DFT results

At the r2SCAN+rVV10 with HSE06 band edges level, an orthorhombic KO(110)/tetragonal HfO2(101) stack shows a valence offset (film less substrate) of 2.04 eV and a conduction offset (film less substrate) of -0.0239 eV. At the r2SCAN+rVV10 level, the In(101)/single-layer arsenene junction shows a unrelaxed work of separation of 0.453 J/m², a spacing of 3.01 Å, a work function of the contact of 3.91 eV and a change of vacuum level on adding the sheet of 0.227 eV. At the r2SCAN+rVV10 level, orthorhombic Ag2SO4(111) covered by rutile IrO2(110) shows a shortest distance across of 2.07 Å and an interface dipole of 1.11 eV. At the r2SCAN+rVV10 level, cubic GaP(100) covered by tetragonal Mo2B(001) (remark: this method failed a lab check: work of separation) shows a work of separation of 3.73 J/m². According to r2SCAN+rVV10, rhombohedral IrF3(01-12) covered by monoclinic InNbO4(010) has a work of separation of 1.77 J/m², a shortest distance across of 2.07 Å and an interface dipole of -1.71 eV. According to r2SCAN+rVV10, C49 ZrSi2(010) covered by orthorhombic ZrSi(010) has a work of separation of 4.17 J/m², a shortest distance across of 2.39 Å and a contact potential of 0.344 eV. According to r2SCAN+rVV10, α-Al(100) covered by trigonal IrGe4(10-11) has a work of separation of 1.69 J/m², a shortest distance across of 2.45 Å and a contact potential of 0.362 eV. According to r2SCAN+rVV10 with HSE06 band edges, a bcc Nb(100)/rhombohedral Ga2O3(01-12) Schottky contact (remark: this method failed a lab check: a barrier's change between two metals on one substrate) has an electron barrier of 0.749 eV and a hole barrier of 3.89 eV. According to r2SCAN+rVV10, I-42m Cu2ZnGeS4(110) on F-43m InP(110) has a work of separation of 0.964 J/m², a shortest distance across of 2.17 Å and an interface dipole of -0.0609 eV. At the r²SCAN level, InNbO3 in R-3 shows a magnetic moment of 0.00 μB/atom. At the r2SCAN+rVV10 with HSE06 band edges level, a monoclinic In2Ge2O7(110)/trigonal Te(10-10) stack shows a valence offset (film less substrate) of -3.70 eV and a conduction offset (film less substrate) of -0.235 eV. At the HSE06 with r2SCAN's spin-orbit shift level, a MgBr2/WTe2 heterobilayer shows a computed lower sheet's gap of 1.14 eV and a computed upper sheet's gap of 5.90 eV.